Simulation summary

Crystal & Space group & Case & Functional & Remark & Total energy with respect to the Cmm2-ordered phase [meV/atom] \\
\hline
ZrGe$_2$SiO$_8$ & Immm & - & r2SCAN meta-GGA & - & 7.936 \\
ordered HfSn$_{0.5}$Si$_{0.5}$O$_4$ & Cmmm & - & DFT (PBE) & - & -15.40 \\
ordered In$_{0.625}$Sc$_{0.375}$N & P$\bar{4}$2m & - & DFT-LDA & doubtful: it includes the strain energy of another functional's geometry & 2.175 \\
Nb$_4$CN$_3$ & Amm2 & Amm2 order & MACE-MPA-0 (machine-learned potential) & - & 2.382 \\
Ti2Sn3O10 & P42/mnm & - & DFT (PBEsol) & doubtful: it includes the strain energy of another functional's geometry & -5.693 \\
ordered In$_{0.5}$Al$_{0.5}$P$_{0.75}$Sb$_{0.25}$ & Amm2 & Imm2 order & DFT (PBEsol) & - & 8.646 \\
Li$_3$TaSe$_2$Te$_2$ & F$\bar{4}$3m & - & DFT (PBE) & doubtful: it includes the strain energy of another functional's geometry & 3.198 \\
CdZn3S2Te2 & Cmm2 & P2 order & DFT (PBE) & doubtful: it includes the strain energy of another functional's geometry & -0.086 \\